Calculated properties

r2SCAN run on P-doped Rh Σ5 (310)[001] symmetric tilt grain boundary (fcc), substituting for Rh 1.8 Å from the boundary plane, one solute atom per 0.91 nm² (remark: this method missed its lab check) finished: E_seg vs. substitutional solute in bulk Rh (E_seg < 0: segregation favored) = -1.29 eV
r2SCAN run on Ru at the Rh/β-Si3N4 coincidence phase boundary, (111) plane of Rh against (0001) plane of β-Si3N4, substituting on the most compressed Rh site, one solute atom per 1.56 nm², matched at 25:3 surface cells, rotated by 30°, Si3N4 strained by 2% and 2% (remark: not checked against measurements; an idealized interface, with no sites tried inside the Si3N4) finished: E_seg vs. substitutional solute in bulk Rh (E_seg < 0: segregation favored) = 0.02 eV
RPBE run on Cl at the coincidence interface of Rh(111) with N-terminated TiN(111), one solute atom per 1.00 nm², matched at 16:13 surface cells, rotated by 13.9°, TiN strained by -0.4% and -0.4% (remark: not checked against measurements; an idealized interface, with no sites tried inside the TiN) finished: segregation energy at the preferred site with respect to the substitutional position in bulk Rh (negative = exothermic) = -1.43 eV
r2SCAN run on F at the coincidence-lattice interface between Rh(111) and Si-terminated 3C-SiC(111), substituting on the most compressed Rh site, one solute atom per 0.75 nm², matched at 4:3 surface cells, rotated by 30°, SiC strained by 0.7% and 0.7% (remark: not checked against measurements; an idealized interface, with no sites tried inside the SiC) finished: E_seg vs. substitutional solute in bulk Rh (E_seg < 0: segregation favored) = -0.41 eV